First-principles data

With PET-MAD, by classical dynamics, we obtain for tetragonal ZnRu3Ba2P4 (P4/nmm) (temperature: 1600) a mean αL (300–1600 K) from uMLIP molecular dynamics of 11.5 ppm/K.
Calculations on trigonal AlSrBaGe (P3m1) with r²SCAN+rVV10 yield a ΔHf of -0.4 eV/atom.
With HSE, we obtain for trigonal calcium iodide (P-3m1) a calculated lowest direct bandgap of 5.20 eV.
Calculations on monoclinic TaCoS4 (P21/m) with r²SCAN+rVV10 yield a density ρ of 5.56 g/cm3, an energy relative to the most stable decomposition products of -4 meV atom⁻¹ and a cohesive energy of 5.14 eV/atom.
Calculations on tetragonal Pt2NdGe2 (P4/nmm) with r²SCAN yield a ΔHf of -1.0 eV/atom.
With r²SCAN, we obtain for orthorhombic CdPd3H2 (Cmmm) a density ρ of 10.39 g/cm3, an energy relative to the most stable decomposition products of 54 meV atom⁻¹, a cohesive energy of 3.21 eV/atom and an electronic density of states at the Fermi level N(EF) of 0.24 per eV per atom.
With our DFT code (PBEsol), we obtain for HfO2: the (−111) surface of monoclinic HfO2 with 3 F, 1 O and 2 H added, structure 5a9b9e an E − E_start of -4.12 eV.
With r²SCAN, we obtain for ThSi2N2 (P-3m1) a calculated Eg of 0.0 eV.
Calculations on the (112) surface plane of γ''-Ni3Nb (spin-paired calculation) with r²SCAN+rVV10 yield a WF of 4.9 eV.
Calculations on cubic Ga2IrCo (Fm-3m) with r²SCAN yield a calculated Eg of 0.0 eV.
Calculations on F/Si(111) at −1.2% strain with VASP (PBE) (remark: counted from the hydrogen-terminated face) yield an additional surface stress of -0.380 N/m.
Calculations on hexagonal Ba2LiP (P63/mmc) with BEEF-vdW yield a net spin moment of 0.1 μB/atom.